Computed values

When Ga<sub>2</sub>PdPtZr<sub>2</sub> [P-6m2, #187] is calculated with OFR2, the volume per atom is 16.7 Å³/atom.
When HgMg<sub>2</sub>S<sub>2</sub>Te [Imm2, #44] is calculated with DFT-PBEsol, the enthalpy of formation is -0.86 eV/atom.
When In5GaP2As4 [P4mm] is calculated with DFT-HSE06 (remark: doubtful: it includes the strain energy of another functional's geometry), the enthalpy of formation is -0.03 eV/atom.
When Cr<sub>3</sub>NbC<sub>4</sub> [Fmm2, #42] is calculated with DFT-HSE06, the calculated band-gap energy is 0.00 eV.
We ran DFT-HSE06 on MoZr<sub>2</sub>C<sub>2</sub> [P-6m2, #187] (remark: doubtful: it includes the strain energy of another functional's geometry) and found that its enthalpy of formation is -0.55 eV/atom.
We ran MACE-MPA-0 (machine-learned potential) on CoTi [Pm-3m, #221] ((110) in-plane biaxial strain of +1%) and found that its strain energy is 1.645 meV/atom and its average in-plane stress (σ<sub>xx</sub> + σ<sub>yy</sub>)/2 (tensile > 0) is 1.953 GPa.
When InAl3NAs3 [P3m1] is calculated with GFN1-xTB (tight binding), the volume per atom is 20.1 Å³/atom.
We ran DFT-r2SCAN on Al<sub>6</sub>CuNi<sub>3</sub>Pt<sub>2</sub> [Amm2, #38] and found that its volume per atom is 12.8 Å³/atom.